A Ga atom (bonded to 4 O; 3.70 Å from the defect) at interstitial H (charge +1; as a hydroxyl; nearest metals Zn at 2.6 Å, In at 2.7 Å, In at 3.0 Å, In at 3.0 Å and In at 3.0 Å) in amorphous oxide with a metal composition of In:Ga:Zn = 2:1:1 was studied in r²SCAN (remark: not checked against measurements; a learned potential made the glass; includes a lasting rearrangement of the glass; without the cell's charged background, about 0.2 eV higher per unit of positive charge; with the core hole its sign may differ), where its initial-state chemical shift of the Ga 1s binding energy from its mean in the defect-free film equals -0.11 eV and its change in the atom's initial-state Ga 1s binding energy on introducing the defect equals 0.04 eV.

Within r²SCAN, a Zn atom (bonded to 4 O; 3.78 Å from the defect) at an O vacancy holding one H (charge -1; as H on metal; the missing O was bonded to 2 In, 1 Ga and 1 Zn; nearest metals Ga at 2.1 Å, In at 2.2 Å, Zn at 2.2 Å, In at 2.4 Å and Zn at 3.2 Å) in amorphous In-Ga-Zn oxide (In:Ga:Zn = 1:3:2) (remark: such values missed their lab check; a learned potential made the glass; it may ionize in a larger cell; metals trap two of the electrons, and in HSE06 such forms are almost never as stable as charge +1; the sign means little, as η is near 1) is found to have a ⁶⁷Zn C_Q of -21.8 MHz and an EFG asymmetry parameter η of 0.90.

Within HSE, Cl on the O site paired with Zr on the Al site in sapphire (Al2O3) (charge +1, spin 1/2, about C1 symmetry, nucleus: O with 3 Al at 1.80 to 1.96 Å and 1 Zr at 2.02 Å, 2.02 Å from the atom with the most spin) is found to have a ¹⁷O A-tensor eigenvalue of smallest magnitude of 6.38 MHz, an oxygen-17 hyperfine interaction tensor eigenvalue with the middle absolute value of 6.49 MHz, an oxygen-17 hyperfine interaction tensor eigenvalue farthest from zero of -12.0 MHz and a core spin-polarisation contribution to A_iso(¹⁷O) of 3.25 MHz.

the transition state of the gas-phase protolysis NiH(tmeda)Cl + H2 → NiH2(tmeda) + HCl (singlet path; tmeda: tetramethylethylenediamine) was studied in ωB97X-D3(BJ), where its bond-breaking Ni···Cl distance equals 2.91 Å, its Ni-Cl Mayer bond order (breaking bond) equals 0.15, its breaking-bond distance r(H–H) equals 1.10 Å, its Mayer bond order (MBO) of the H–H bond being broken equals 0.31, its forming Ni–H bond length equals 1.51 Å and its MBO of the forming Ni–H bond equals 0.66.